GaN, layered hexagonal, buckling suppressed by constraint, Lu dopant on 33.3% of cation sites, in-plane cell vectors of the wurtzite phase's (0001) plane scaled by -1% biaxial strain, one special quasi-random Ga32Lu16N48 cell by r2SCAN+rVV10 -> mean Bader charge of Ga 1.64 e, mean Bader charge of Lu 1.94 e, mean Bader charge of N -1.74 e
layered hexagonal GaN co-doped with 8.33 cat% Ca and 8.33 cat% Zr, held flat, in-plane cell vectors of the wurtzite phase's (0001) plane scaled by +2% biaxial strain, one special quasi-random Ga40Ca4Zr4N48 cell by r2SCAN+rVV10 -> mean Bader charge of Ga 1.68 e, mean Bader charge of Ca 1.41 e, mean Bader charge of Zr 2.33 e, mean Bader charge of N -1.71 e
Sr/Ge co-doped zinc-blende GaN (8.33% Sr and 8.33% Ge, as fractions of cation sites), stress-free, Ga40Sr4Ge4N48 SQS supercell, one configuration by r2SCAN+rVV10 -> mean Bader charge of Ga 1.64 e, mean Bader charge of Ge 2.02 e, mean Bader charge of Sr 1.44 e, mean Bader charge of N -1.65 e
zinc blende GaN with Li on 16.7% of the cation sites and Ta on 16.7% of the cation sites, stress-free, one quasi-random Ga32Li8Ta8N48 cell by r2SCAN+rVV10 -> mean Bader charge of Ga 1.63 e, mean Bader charge of Ta 2.48 e, mean Bader charge of Li 0.88 e, mean Bader charge of N -1.65 e
Be/Hf co-doped zinc-blende GaN (25% Be and 25% Hf, as fractions of cation sites), stress-free, Ga24Be12Hf12N48 SQS supercell, one configuration by r2SCAN+rVV10 -> mean Bader charge of Ga 1.60 e, mean Bader charge of Hf 2.30 e, mean Bader charge of Be 1.73 e, mean Bader charge of N -1.81 e
wurtzite GaN co-doped with Li (8.33% of cation sites) and Zr (16.7% of cation sites), stress-free, Ga36Zr8Li4N48 SQS supercell, one configuration by r2SCAN+rVV10 -> mean Bader charge of Ga 1.65 e, mean Bader charge of Zr 2.30 e, mean Bader charge of Li 0.88 e, mean Bader charge of N -1.69 e